Calculations on a sheet of TiSSe (+2.4% uniaxial strain in its plane, at right angles to a shortest lattice vector) with DFT-r2SCAN yield a N(E) within ~0.2 eV of EF of 0.189 states/eV per atom, an energy relative to the unstrained structure of 4.230 meV per atom and a 2D uniaxial stress σ (positive in tension) of 1.714 N/m.
Calculations on LuYZrTa (space group Pmm2) (at 8 GPa) with TPSS yield a N(E) within ~0.2 eV of EF of 0.915 states/eV per atom and a ⟨vF⟩ of 2.710 10⁵ m/s.
Calculations on beta-LiPb (space group Pm-3m, #221) with DFT-PBEsol yield a N(E) within ~0.2 eV of EF of 0.341 states/eV per atom, a ⟨vF⟩ of 13.98 10⁵ m/s, a G_Hill of 13.45 GPa, an aggregate Young's modulus Y (VRH) of 36.00 GPa, a second-order elastic constant C11 of 49.27 GPa and a second-order elastic constant C12 of 31.21 GPa.
With DFT-PBEsol, we obtain for an isolated sheet of Zr2VWSe8 (both in-plane lattice constants changed by +3.6%) (remark: not the ground state) a N(E) within ~0.2 eV of EF of 0.648 states/eV per atom, a spin polarisation of the electronic states near the Fermi level of 38.03 %, a largest local magnetic moment (spin contribution) of 1.340 μB, an energy relative to the unstrained structure of 21.01 meV per atom and an average in-plane stress (tensile positive) of 2.371 N/m.